DFT results

1. amorphous SiO₂ with 4.1 OH per 100 Å² of surface, bis(ethylcyclopentadienyl)ruthenium adsorbed on a full inhibitor layer of benzotriazole (bound by benzotriazole + OH* → C6H4N3* + H2O; 2.1 per nm²), less one molecule per cell,, cell footprint 1.45 nm², gas pressure set to 10 Pa: transition-state theory on optB88-vdW//r²SCAN+rVV10 (remark: not checked against measurements; a better pose may have been missed; one patch of a glass that a learned potential made; the reference layer relaxed to a lower form; the slab has a lower form; with estimated vibrations) log10 of the equilibrium site occupancy (fraction of sites) by the intact molecule at 250 °C, neglecting reactions -4.0
2. P21/c ZrO₂ with 6.25% of the cations replaced by La and 6.25% by Ta, -2% biaxial strain relative to the polar phase's (001) plane, lowest-energy orientation for this phase, one Zr₂₈La₂Ta₂O₆₄ SQS cell: r2SCAN (remark: not checked against measurements) shortest cell edge in the pseudocubic setting 5.005 Å, bpc (apc ≤ bpc ≤ cpc) 5.202 Å, longest pseudocubic lattice parameter 5.463 Å
3. amorphous InGaZnO4 (cooled at 3 K/ps), Ga atom (bonded to 4 O; 3.18 Å from the defect) at an O vacancy (charge +2; the missing O was bonded to 1 In, 1 Ga and 1 Zn; nearest metals Zn at 2.2 Å, Ga at 2.5 Å, In at 2.7 Å, Ga at 3.2 Å and In at 3.4 Å): r2SCAN (remark: such values missed their lab check; a learned potential made the glass) ⁷¹Ga C_Q 18.5 MHz, EFG asymmetry parameter η 0.43
4. SiH₃F* on Si-terminated CoSi₂(111): rev-vdW-DF2 (remark: this method missed its lab check) binding energy to the surface (negative if bound) -0.26 eV, ΔEf (vs. HF(g), SiH₄(g), H₂(g)) -1.36 eV
5. amorphous HfO2 with 6.7 OH per nm², reaction [C2H3O2]* + HfCp2Cl2 → Cl* + [C2H3O2]Hf(C5H5)2Cl* (HfCp2Cl2 = dichlorobis(cyclopentadienyl)hafnium) at a full inhibitor layer of acetic acid (bound by AcOH + OH* → C2H3O2* + H2O; 6.7 per nm²), less one molecule per cell,, 1.19 nm² cell, gas at 10 Pa: transition-state theory on ωB97M-V//r²SCAN+rVV10 (remark: not checked against measurements; an unconfirmed saddle; one patch of a glass that a learned potential made; with estimated vibrations) lg(k/s⁻¹) for the reaction starting from the adsorbed state, 250 °C 2.1
6. Au adatom on a free-standing 1T-TiS₂ monolayer containing a single top-layer S vacancy: RPBE on r²SCAN+rVV10 geometries (remark: the same calculation in r2SCAN+rVV10 missed its lab check) maximum binding energy over all sites, relative to the free atom (positive = bound) 2.17 eV, saddle-point energy for passing through, measured from the free-atom limit 0.57 eV, energy at the global minimum site vs. adatom on the pristine sheet -1.30 eV, energy difference between the penetration transition state and an adatom on the pristine sheet, positive if the transition state is higher 1.44 eV
7. hcp Ru: PBEsol (remark: not checked against measurements) SF, summed over both spins 66.8 Å⁻², vF (Fermi-surface average) 7.44 ×10⁵ m/s, density of states at the Fermi level 0.779 states/(eV atom)
8. aqueous cleavage of the Si-Br bond of Si(SiH3)3-Br (a cluster model of silicon after a halogen's etch) by HO2⁻ (keeping its O-O bond), 1 M etchant, 3 more waters treated explicitly, associative channel: ωB97M-V/SMD//B3LYP-D4 (remark: this method missed its lab check) electronic energy of the entrance-channel complex relative to the separated-reactant asymptote -26.7 kJ mol⁻¹, ΔEel(separated reactants → intermediate adduct) -69.6 kJ mol⁻¹, E_elec(TS2, Si–Br breaking and H transfer) − E_elec(separated reactants) -55.9 kJ mol⁻¹, product complex (PC) electronic energy relative to infinitely separated reactants -132.4 kJ mol⁻¹